{"formula": "2H-WSe2 (P63/mmc) with Fe on 4.17% of the W sites (6.7×10²⁰ cm⁻³)", "case": "bulk layered crystal, periodic array of neutral dopants, at the undoped r2SCAN+rVV10 lattice, site symmetry -6m2", "xc": "r²SCAN+rVV10", "remark": "not checked against measurements; another form is close in energy, and other methods may prefer it", "lattice strain perpendicular to c if the cell were freed [%]": 0.161, "linear lattice strain per dopant density [Å³]": 0.61, "calculated change in the band gap from the dopants' lattice strain alone [eV]": -0.011}